Simulation summary

Task: estimate the r²SCAN+SOC result for α-sodium alanate.
Answer: r2SCAN band gap with spin-orbit coupling 5.21 eV

Task: estimate the r2SCAN meta-GGA result for Cr3PtN (P-4m2).
Answer: computed electronic band gap 0.00 eV

Task: estimate the r²SCAN+rVV10 result for Cs2CdPdCl6 (#139).
Answer: electron density-of-states effective mass 1.7 m_0, 300 K effective density of conduction-band states N_C 5.4e+19 per cm³, energy offset of the second conduction band from the first 3.73 eV, hole effective mass m_p* 1.3 m_0, density-of-states mass m_d* for holes 1.5 m_0 and N_v at 300 K 4.5e+19 per cm³

Task: estimate the r2SCAN meta-GGA result for MgNi4Sb (#216).
Answer: ε_2 at 0.5 eV excluding the intraband (Drude) term 131, ε_2 at 0.75 eV excluding the intraband (Drude) term 55, ε_2 at 1 eV excluding the intraband (Drude) term 41, ε_2 at 1.25 eV excluding the intraband (Drude) term 31, ε_2 at 1.5 eV excluding the intraband (Drude) term 23 and ε_2 at 2 eV excluding the intraband (Drude) term 24